{"compound": "zinc hexafluorostannate (ZnSnF6)", "space_group": "R-3, rhombohedral", "system": "(0001) facet, top layer a half layer of Zn, then 3 F, from the bulk band edges", "method": "r2SCAN", "electron affinity [eV]": 6.02}
{"compound": "Mn3Ag0.75Cu0.25N", "space_group": "Pm-3m, cubic", "system": "randomly substituted solid solution", "method": "r2SCAN", "mixing energy [meV/atom]": 1.7, "interaction parameter [eV per shared site]": 0.045, "net spin moment [μB/atom]": 2.18, "density [g/cm³]": 7.13, "volume above Vegard's law [%]": 0.2}
{"compound": "CuMg2(PO4)2", "space_group": "P-1", "system": "(001) surface, ending in O over O and Mg, from the bulk band edges", "method": "HSE06", "ionization energy [eV]": 8.49}
{"compound": "stannite Cu2CdSnSe4", "space_group": "I-42m", "system": "In on Cd's site", "method": "HSE06", "remark": "further charges may be stable", "transition level above valence band (+1/0) [eV]": 0.61, "transition level below conduction band (+1/0) [eV]": 0.00}
{"compound": "ordered Hf0.75Zr0.25S2", "space_group": "R-3m, rhombohedral", "system": "zirconium interstitial", "method": "r²SCAN+rVV10 with HSE06 band edges", "remark": "further charges may be stable", "unpaired electrons (charge +4)": 0.00, "unpaired electrons (charge +3)": 1}
{"compound": "fluorite calcium fluoride", "system": "calcium interstitial", "method": "DD-RSH-CAM", "emission width at 300 K (hole capture at charge +1) [eV]": 0.71}
{"compound": "pilsenite (Bi4Te3)", "system": "(10-14) facet, top layer a half layer of Te, then Bi", "method": "r²SCAN+rVV10", "surface energy [J/m2]": 0.50}
{"compound": "Pb2(SO4)F2", "space_group": "C2/c", "system": "Tl on Pb's site", "method": "HSE06", "transition level above valence band (+1/-1) [eV]": 1.20, "transition level below conduction band (+1/-1) [eV]": 3.85}
{"compound": "V2NiRh3", "space_group": "Cmmm", "system": "(110) surface, ending in Ni over Rh and, on the other side, ending in Rh over V, Rh and V", "method": "r2SCAN", "mean surface energy [J/m²]": 2.78, "mean tensile surface stress averaged over directions [N/m]": 2.6}
{"compound": "Ta6Zn7", "space_group": "R-3m, rhombohedral", "system": "neutral missing zinc atom, under Zn-rich growth conditions, 3a site at x = 0, y = 0, z = 0", "method": "r2SCAN", "defect formation energy [eV]": 2.23}
{"compound": "Ca4Nb2O9", "space_group": "P21/c", "system": "(10-1) surface, ending in O over CaO2, from the bulk band edges", "method": "r2SCAN", "electron affinity [eV]": 3.15}
{"compound": "ordered CuIn0.5Al0.5Te2", "space_group": "I-4, tetragonal", "system": "missing tellurium atom", "method": "HSE06", "transition level above valence band (0/-2) [eV]": 1.24, "transition level below conduction band (0/-2) [eV]": 0.31}